Calculated properties

1. MgLaNi2Bi2 (P-3m1, No. 164): GGA-PBEsol lowest optical phonon at the zone centre (negative if imaginary) 57.56 cm⁻¹
2. CaMgAu2Sn (I-4m2, No. 119): r2SCAN meta-GGA lowest optical phonon at the zone centre (negative if imaginary) 48.72 cm⁻¹
3. BaSrCa2As2O (I4mm, No. 107): MACE-MPA-0 (machine-learned potential) lowest optical phonon at the zone centre (negative if imaginary) 67.43 cm⁻¹
4. YCu2Ga3 (P6/mmm, No. 191): GGA-PBEsol lowest optical phonon at the zone centre (negative if imaginary) 45.16 cm⁻¹, resistivity from phonons at 300 K (in the basal plane) 18.45 μΩ cm, resistivity from phonons at 300 K (along c) 16.62 μΩ cm, electron-phonon coupling constant λ 0.385, electrons' mean free path at 300 K 9.297 nm
5. In4NP2As (Cm, No. 8): GGA-PBEsol lowest optical phonon at the zone centre (negative if imaginary) 46.90 cm⁻¹
6. PdSn (P63/mmc): GGA-PBEsol lowest optical phonon at the zone centre (negative if imaginary) 110.2 cm⁻¹
7. V2Al (Cmcm), +1% biaxial strain in the (010) plane: GGA-PBEsol lowest optical phonon at the zone centre (negative if imaginary) 149.9 cm⁻¹
8. Hf4TiS6Se4 (P3m1, No. 156): rVV10 lowest optical phonon at the zone centre (negative if imaginary) -78.08 cm⁻¹
9. Ba2Au2CoO2Se2 (I4/mmm, No. 139), on the lattice of Ba2Ag2CoO2Se2: GGA-PBEsol lowest optical phonon at the zone centre (negative if imaginary) -52.69 cm⁻¹
10. MoAu5 (Cmmm): r2SCAN meta-GGA (remark: not the ground state) lowest optical phonon at the zone centre (negative if imaginary) 59.40 cm⁻¹
11. B4P2BiSb (P-4m2, No. 115): r2SCAN meta-GGA lowest optical phonon at the zone centre (negative if imaginary) 91.55 cm⁻¹
12. SrCaO2 (I41/amd), -3% uniaxial strain along [110]: GGA-PBEsol lowest optical phonon at the zone centre (negative if imaginary) 134.1 cm⁻¹, mean electronic relative permittivity 3.882, long-wavelength refractive index (mean over directions) 1.970